1. AuLiSn (P63/mmc, #194), r2SCAN lattice parameters and atomic positions: LAK + Boltzmann transport with a constant mean free path (remark: the same calculation in r2SCAN missed its lab check) Hall carrier concentration nH at 295 K (from the magnitude of the mean RH) 3.15 ×10²² cm⁻³, Hall-effect mobility at 295 K per nm of carrier mean free path 1.47 cm²/Vs